DFT results

gas-phase dissociative electron attachment e⁻ + MoCp(CO)2(NO) → MoCp(CO)2 + NO⁻ / ωB97M-V//ωB97X-D3(BJ) (remark: not checked against measurements) / 0 K thermochemical threshold energy 2.98 eV
gas-phase dissociative electron attachment e⁻ + GaCpCl2 → GaCpCl + Cl⁻ / ωB97M-V//ωB97X-D3(BJ) (remark: not checked against measurements) / 0 K thermochemical threshold energy 0.50 eV
the gas-phase dissociative electron attachment e⁻ + TeH(SH) → Te(SH) + H⁻ / r2SCAN-D4//ωB97X-D3(BJ) (remark: not checked against measurements) / 0 K thermochemical threshold energy 1.80 eV
appearance of H⁺ from gaseous AlHCl₂ under electron impact (co-products: AlCl₂ + 2 e⁻) / B2GP-PLYP-D3(BJ)//ωB97X-D3(BJ) (remark: not checked against measurements) / 0 K thermochemical threshold energy 17.05 eV
reaction IrOBr₄(g) + e⁻ → IrBr₄⁺(g) + O(g) + 2e⁻ / PBE0-D3(BJ)//ωB97X-D3(BJ) (remark: not checked against measurements) / 0 K thermochemical threshold energy 11.67 eV
electron-capture-induced dissociation of vapor-phase Te(OH) into OH and Te⁻ / PBE0-D3(BJ)//ωB97X-D3(BJ) (remark: not checked against measurements) / 0 K thermochemical threshold energy 0.68 eV
reaction MoOS₂(g) + e⁻ → MoS₂⁺(g) + O(g) + 2e⁻ / PBE0-D3(BJ)//ωB97X-D3(BJ) (remark: not checked against measurements) / 0 K thermochemical threshold energy 13.79 eV
gas-phase NCO⁺ formation via e⁻ + P(NCO)₃ → P(NCO)₂ + NCO⁺ + 2e⁻ / r2SCAN-D4//ωB97X-D3(BJ) (remark: not checked against measurements) / 0 K thermochemical threshold energy 15.19 eV
the gas-phase dissociative ionization e⁻ + Se(NMe2)2 → Se(NMe2)⁺ + NMe2 + 2 e⁻ / PBE0-D3(BJ)//ωB97X-D3(BJ) (remark: not checked against measurements) / 0 K thermochemical threshold energy 9.50 eV
gas-phase dissociative electron attachment e⁻ + NMe2Pr → CH2NMe2⁻ + C2H5, parent molecule: N,N-dimethylpropylamine / ωB97M-V//ωB97X-D3(BJ) (remark: not checked against measurements) / 0 K thermochemical threshold energy 3.67 eV
the gas-phase dissociative electron attachment e⁻ + Si2HCl5 → SiCl3SiHCl⁻ + Cl, parent molecule: pentachlorodisilane / r2SCAN-D4//ωB97X-D3(BJ) (remark: not checked against measurements) / 0 K thermochemical threshold energy 1.77 eV
the gas-phase dissociative ionization e⁻ + Mg(iPr)Cl → MgCl + iPr⁺ + 2 e⁻ / ωB97M-V//ωB97X-D3(BJ) (remark: not checked against measurements) / 0 K thermochemical threshold energy 9.48 eV